First-principles data

cubic Li₁₃P₄N₁₀Br₃(110) slab (Fm-3m, #225) / r2SCAN meta-GGA / γ_surf: 0.9 J/m2
orthorhombic Tl₃VSe₂S₂(010) slab (Fmm2, #42) / r²SCAN+rVV10 / γ_surf: 0.3 J/m2
tetragonal LaPtGe(101) slab (I4₁md, #109) / GGA-PBEsol / γ_surf: 1.3 J/m2
tetragonal GeAsTe₂(102) slab (P4/mmm, #123) / r²SCAN+rVV10 (remark: perhaps lowered by a distortion) / γ_surf: 0.3 J/m2
triclinic V₂Mo₁₃(032) slab (P-1, #2) / r2SCAN meta-GGA / γ_surf: 3.0 J/m2
rhombohedral CaHf₃N₄(01-15) slab (R-3m, #166) / r2SCAN meta-GGA / γ_surf: 1.7 J/m2
tetragonal HfGa₂(001) slab (I4₁/amd, #141) / r2SCAN meta-GGA / γ_surf: 1.4 J/m2
tetragonal Nb₃Al₂(201) slab (P4/mbm, #127) / r2SCAN meta-GGA / γ_surf: 2.5 J/m2
Sc2Mn3Co (Cmcm), (001) surface / r2SCAN meta-GGA / γ_surf: 1.9 J/m2
monoclinic Ir₈As₂₃S(010) slab (Pm, #6) / r2SCAN meta-GGA / γ_surf: 1.1 J/m2
tetragonal Zr₂Nb₂Pt(105) slab (I4/mmm, #139) / r²SCAN+rVV10 / γ_surf: 2.2 J/m2
Ti5NbIr6 (Immm), (123) surface / r2SCAN meta-GGA / γ_surf: 2.2 J/m2
triclinic Ba₃SrMo₄O₁₆(1-11) slab (P1, #1) / r2SCAN meta-GGA / γ_surf: 0.5 J/m2
cubic Zr₃Zn₃N(211) slab (Fd-3m, #227) / r2SCAN meta-GGA / γ_surf: 1.9 J/m2
hexagonal PdTe(20-21) slab / r2SCAN meta-GGA / γ_surf: 0.5 J/m2
tetragonal Sc₄AgAlSi₄(100) slab (P4/m, #83) / r2SCAN meta-GGA / γ_surf: 1.4 J/m2